When a regular As-As bond near the interface of Al2O3 on As-terminated In0.5Ga0.5As(001) (1.2 Å into the In0.5Ga0.5As from interface 2, the lower As-terminated (001) face of In0.5Ga0.5As against Al2O3, total charge 0, reaction: among the atoms of As-As + HF, a step that breaks As-H, As-As and Al-F and forms As-As, As-H, Al-O, Al-F, O-Al and Al-F) is calculated with r2SCAN+rVV10 + transition-state theory with a kT/h prefactor (remark: one path at one site in one model; a more direct path may be much lower; not checked against measurements), the base-10 logarithm of the zero-point-corrected forward rate in s⁻¹ at 125 °C is -2.9, the base-10 logarithm of the zero-point-corrected forward rate in s⁻¹ at 400 °C is 3.8, the log10 k_−1 (k_−1 in s⁻¹, reverse step, ZPE-corrected) at 125 °C is -14.9 and the log10 k_−1 (k_−1 in s⁻¹, reverse step, ZPE-corrected) at 400 °C is -3.3.
When a vacant O site near the boundary between HfO2/SiO2 and a Si0.75Ge0.25(001) layer constrained to the in-plane Si lattice constant (1.2 Å into the amorphous SiO2 from interface 1, the upper (001) face of Si0.75Ge0.25 against SiO2, total charge 0, reaction: Si-Si + HF → Si-F + H-Si) is calculated with RPBE + transition-state theory with a kT/h prefactor (remark: one path at one site in one model; may include a change elsewhere in the stack; not checked against measurements), the base-10 logarithm of the zero-point-corrected forward rate in s⁻¹ at 125 °C is -0.5, the base-10 logarithm of the zero-point-corrected forward rate in s⁻¹ at 400 °C is 5.2, the log10 k_−1 (k_−1 in s⁻¹, reverse step, ZPE-corrected) at 125 °C is -18.7 and the log10 k_−1 (k_−1 in s⁻¹, reverse step, ZPE-corrected) at 400 °C is -5.5.
When an O dangling bond on an O with a single Si neighbor near the interface of amorphous SiO2 on single-layer MoS2 (2.4 Å into the amorphous SiO2 from interface 2, total charge 0, reaction: O-H → bare O + H on a nearby anion) is calculated with r2SCAN+rVV10 + transition-state theory with a kT/h prefactor (remark: one path at one site in one model; not checked against measurements), the base-10 logarithm of the zero-point-corrected forward rate in s⁻¹ at 125 °C is -16.6, the base-10 logarithm of the zero-point-corrected forward rate in s⁻¹ at 400 °C is -4.3, the log10 k_−1 (k_−1 in s⁻¹, reverse step, ZPE-corrected) at 125 °C is 10.7 and the log10 k_−1 (k_−1 in s⁻¹, reverse step, ZPE-corrected) at 400 °C is 11.8.
We ran RPBE + transition-state theory with a kT/h prefactor on a near-interface Si dangling bond backed by three Si, SiO2 on Si(001), model 3 (0.8 Å into the Si from interface 2, total charge 0, reaction: Si• + HF → Si-F + H) (remark: one path at one site in one model; the released atom ends up bonded, not free; not checked against measurements) and found that its base-10 logarithm of the zero-point-corrected forward rate in s⁻¹ at 125 °C is 3.6 and its base-10 logarithm of the zero-point-corrected forward rate in s⁻¹ at 400 °C is 7.6.